DFT results

At the DFT-HSE06 level, Cs3Ca2At2Br5 (I4/mmm) shows a calculated smallest valence-to-conduction band separation at the same k-point of 4.66 eV, a calculated band gap including spin-orbit coupling of 3.81 eV and a calculated lowest direct energy gap with spin–orbit effects of 3.81 eV.
According to r2SCAN+U, CoSO4 (cobaltous sulfate) (F-43m) has a first-neighbor distance r(S–O) of 1.46 Å and a first-neighbor distance r(Co–O) of 1.94 Å.
At the r2SCAN+rVV10 level, La6Ge3I5 (C2/m) shows a color coordinate L* of 59, an a* of 1, a b* value of -1 and a C* (CIELAB color) of 1.
At the r2SCAN+rVV10 level, Na2PuBr2Cl4 (C2/m) shows an effective density of states for holes at T = 300 K of 5.9e+19 cm^-3, an energy offset ΔE to the next same-spin valence band of 0.07 eV and a depth of the opposite-spin valence-band top below the VBM of 0.29 eV.